First-principles data

CsLaTe2 in R-3m, (11-20) surface, 9.4 Å film
functional: r2SCAN meta-GGA
CBM depth below vacuum: 2.38 eV

CuCdAlTe3 in #8, (010) face, 4.3 Å thick film
functional: r2SCAN meta-GGA
CBM depth below vacuum: 3.13 eV

SnGe4S2Se3 in #160, (11-20) face, 7.8 Å thick film
functional: DFT-LDA
remark: doubtful: the cells may differ in a second way, such as a distortion that only some of them made, so their differences needn't come from the stated change
CBM depth below vacuum: 4.27 eV

MgSe2 in #12, (010) face, 8.9 Å thick film
functional: DFT-LDA
CBM depth below vacuum: 5.05 eV

TiHf2S6 in #162, two-dimensional structure, 1L nanosheet
functional: r2SCAN+rVV10
CBM depth below vacuum: 5.48 eV

Y2O3, (001) thin film, ≈13 Å thick, Y → Sc substitution at the outermost Y sites
functional: DFT (PBEsol)
CBM depth below vacuum: 2.18 eV

Cu2CdSiS2Te2 in Fmm2, (110) surface, 11.5 Å film
functional: r2SCAN meta-GGA
CBM depth below vacuum: 4.07 eV

RhBiSe in P213, (001) surface, 6.3 Å film
functional: HSE06 hybrid DFT
CBM depth below vacuum: 4.47 eV

MnSn2O2Cl2 in C2/m, sheet, 1 layer
functional: r2SCAN meta-GGA
remark: not the ground state
CBM depth below vacuum: 3.32 eV

ZrGeO4 in #141, (110) face, 11.9 Å thick film
functional: MS0
CBM depth below vacuum: 3.68 eV

HfTi2GeO8 in #71, (001) face, 9.8 Å thick film
functional: BEEF-vdW
CBM depth below vacuum: 5.74 eV

LiSeAsS in #8, (010) face, 5.3 Å thick film
functional: HSE06 hybrid DFT
CBM depth below vacuum: 3.85 eV